Calculations on a (11-20)-oriented surface of Ba$_4$N$_2$HBr (space group R-3m) (10.0 Å thick layer) with r²SCAN+D3(BJ)-ATM yield a VBM depth below vacuum of 2.25 eV. With HISS, we obtain for an ultrathin sheet of Ca$_2$CdI$_6$ (space group C2/m) (3 layers thick) a VBM depth below vacuum of 7.61 eV.